Calculated properties

Q: What does LAK on r2SCAN geometries give for a Ga atom (bonded to 5 O; 3.97 Å from the defect) at an O vacancy (charge 0; the missing O was bonded to 1 In, 1 Ga and 2 Zn; nearest metals Zn at 1.7 Å, Zn at 1.7 Å, Ga at 1.7 Å, In at 2.4 Å and In at 3.4 Å) in amorphous InGaZnO4 (cooled at 270 K/ps) (remark: such values missed their lab check; a learned potential made the glass; includes a lasting rearrangement of the glass)?
A: The nuclear quadrupole coupling constant C_Q of ⁷¹Ga is -11.0 MHz.

Q: What does LAK on r2SCAN geometries give for a Ga atom (bonded to 4 O; 3.37 Å from the defect) at an O vacancy (charge 0; the missing O was bonded to 2 In and 2 Ga; nearest metals Ga at 1.5 Å, In at 1.9 Å, In at 2.3 Å, Ga at 2.5 Å and Ga at 3.4 Å) in amorphous indium gallium oxide with an atomic In:Ga ratio of 1:2 (remark: such values missed their lab check; a learned potential made the glass)?
A: The nuclear quadrupole coupling constant C_Q of ⁷¹Ga is -15.6 MHz.

Q: What does HSE06 on r2SCAN geometries give for a Ga atom (bonded to 5 O; to 4 O without the defect; 3.40 Å from the defect) at interstitial H (charge -1; as H on metal; nearest metals Ga at 1.6 Å, Ga at 2.5 Å, In at 2.7 Å, Ga at 2.9 Å and Ga at 3.4 Å) in amorphous indium gallium zinc oxide with an atomic ratio of In:Ga:Zn = 1:4:1 (remark: such values missed their lab check; a learned potential made the glass; usually not the lowest form at this charge)?
A: The nuclear quadrupole coupling constant C_Q of ⁷¹Ga is 12.7 MHz.

Q: What does HSE06 on r2SCAN geometries give for a Ga atom (bonded to 4 O; 3.18 Å from the defect) at interstitial H (charge -1; as H on metal; nearest metals Ga at 1.6 Å, Ga at 2.0 Å, Ga at 2.4 Å, In at 3.1 Å and Ga at 3.2 Å) in amorphous In-Ga oxide (In:Ga = 1:5) (remark: such values missed their lab check; a learned potential made the glass; usually not the lowest form at this charge)?
A: The nuclear quadrupole coupling constant C_Q of ⁷¹Ga is 10.0 MHz.

Task: estimate the DFT (r2SCAN) result for a Ga atom (bonded to 4 O; 3.35 Å from the defect) at interstitial H (charge +1; as a hydroxyl; nearest metals Ga at 2.6 Å, Zn at 2.6 Å, Ga at 2.6 Å, Ga at 2.9 Å and Ga at 3.3 Å) in amorphous indium gallium zinc oxide with an atomic ratio of In:Ga:Zn = 2:3:1 (remark: such values missed their lab check; a learned potential made the glass).
Answer: nuclear quadrupole coupling constant C_Q of ⁷¹Ga -12.3 MHz and quadrupolar asymmetry 0.36

Task: estimate the HSE06 on r2SCAN geometries result for a Ga atom (bonded to 4 O; to 5 O without the defect; 3.56 Å from the defect) at interstitial H (charge +1; as a hydroxyl; nearest metals In at 2.7 Å, In at 2.7 Å, In at 2.7 Å, Ga at 3.0 Å and In at 3.3 Å) in amorphous indium gallium oxide with an atomic In:Ga ratio of 1:1 (remark: such values missed their lab check; a learned potential made the glass).
Answer: nuclear quadrupole coupling constant C_Q of ⁷¹Ga 15.6 MHz

Task: estimate the LAK on r2SCAN geometries result for a Ga atom (neighbours O at 1.83, 1.91, 1.99, 2.03 and 2.20 Å; nearest metal Zn at 2.98 Å; 2.49 Å from the defect) at an O vacancy (charge +2; the missing O was bonded to 1 In, 1 Ga and 2 Zn; nearest metals Zn at 1.7 Å, In at 2.3 Å, Ga at 2.5 Å, Zn at 3.1 Å and Zn at 3.3 Å) in amorphous indium gallium zinc oxide with an atomic ratio of In:Ga:Zn = 1:1:2 (remark: such values missed their lab check; a learned potential made the glass; includes a lasting rearrangement of the glass).
Answer: nuclear quadrupole coupling constant C_Q of ⁷¹Ga -27.2 MHz and quadrupolar asymmetry 0.35

Q: What does HSE06 on r2SCAN geometries give for a Ga atom (bonded to 4 O; 3.59 Å from the defect) at an O vacancy (charge +2; the missing O was bonded to 4 Ga; nearest metals Ga at 2.1 Å, Ga at 2.2 Å, Ga at 2.3 Å, Ga at 2.4 Å and Ga at 3.3 Å) in amorphous Ga$_2$O$_3$ (a-Ga$_2$O$_3$) (remark: such values missed their lab check; a learned potential made the glass; the sign means little, as η is near 1)?
A: The nuclear quadrupole coupling constant C_Q of ⁷¹Ga is -14.4 MHz.

Task: estimate the DFT (r2SCAN) result for a Ga atom (bonded to 4 O; 3.69 Å from the defect) at interstitial H (charge -1; as H on metal; nearest metals Zn at 1.6 Å, In at 2.1 Å, Ga at 2.4 Å, Ga at 3.1 Å and Ga at 3.2 Å) in amorphous In-Ga-Zn oxide (In:Ga:Zn = 1:3:2) (remark: such values missed their lab check; a learned potential made the glass; usually not the lowest form at this charge; includes a lasting rearrangement of the glass).
Answer: nuclear quadrupole coupling constant C_Q of ⁷¹Ga -15.3 MHz and quadrupolar asymmetry 0.70

Q: What does DFT (r2SCAN) give for a Ga atom (bonded to 6 O; 3.86 Å from the defect) at interstitial H (charge -1; as H on metal; nearest metals Zn at 1.6 Å, In at 1.9 Å, Ga at 2.8 Å, In at 2.9 Å and In at 2.9 Å) in amorphous indium gallium zinc oxide with an atomic ratio of In:Ga:Zn = 1:2:1 (remark: such values missed their lab check; a learned potential made the glass; usually not the lowest form at this charge)?
A: The nuclear quadrupole coupling constant C_Q of ⁷¹Ga is 13.5 MHz and the quadrupolar asymmetry is 0.61.

Q: What does HSE06 on r2SCAN geometries give for a Ga atom (bonded to 4 O; 2.45 Å from the defect) at interstitial H (charge -1; as a hydroxyl; nearest metals Zn at 2.3 Å, Ga at 2.5 Å, In at 2.5 Å, Zn at 2.7 Å and Ga at 2.8 Å) in amorphous indium gallium zinc oxide with an atomic ratio of In:Ga:Zn = 4:1:1 (remark: such values missed their lab check; a learned potential made the glass; it may ionize in a larger cell; metals trap two of the electrons, and in HSE06 such forms are almost never as stable as charge +1; the sign means little, as η is near 1)?
A: The nuclear quadrupole coupling constant C_Q of ⁷¹Ga is -14.8 MHz.

Task: estimate the LAK on r2SCAN geometries result for a Ga atom (bonded to 5 O at 1.90 to 2.00 Å) in amorphous gallium zinc oxide with an atomic Ga:Zn ratio of 5:1 (defect-free, quenched sample 1) (remark: such values missed their lab check; a learned potential made the glass; the sign means little, as η is near 1).
Answer: nuclear quadrupole coupling constant C_Q of ⁷¹Ga -15.7 MHz